DFT results

| crystal | space group | case | functional | remark | result |
|---|---|---|---|---|---|
| HgMgSe3Zn | Pmm2, #25 | - | PET-OMat-S (machine-learned potential) | without LO-TO splitting | maximum zone-center phonon frequency (no LO-TO splitting) 314 cm-1 |
| CLaNi2P | Cmcm, #63 | on the lattice of LaNi2PN | PBEsol | - | DOS near E_F (about ±0.2 eV) 0.702 states/eV per atom |
| Br3InLi2 | P-4m2, #115 | at 4 GPa | r²SCAN+D3(BJ)-ATM | - | volume per atom 23.4 Å³ per atom |
| BCl2F | Cmcm, #63 | at 3 GPa | PET-OMat-S+D3(BJ) (machine-learned potential) | without LO-TO splitting | maximum zone-center phonon frequency (no LO-TO splitting) 1223 cm-1 |
| Sc3In2Al2N7 | R-3m | +2% biaxial strain in the (0001) plane, other dimensions held | r2SCAN | - | lowest zone-center optical phonon frequency (negative if imaginary) 71.42 cm-1 |
| AlGaSe3TeZn | P1, #1 | - | r2SCAN | - | a 5.686 Å; unit cell dimension b 5.711 Å; lattice parameter c 6.802 Å; density ρ 4.818 g/cc; mean nearest-neighbor separation 2.450 Å |
| CoGd3Sn | Pm-3m, #221 | - | PBEsol+SOC | - | magnetization M 4.28 Bohr magnetons per atom |
| F3IPdRb2 | Amm2, #38 | - | r2SCAN | - | volume per atom 23.6 Å³ per atom |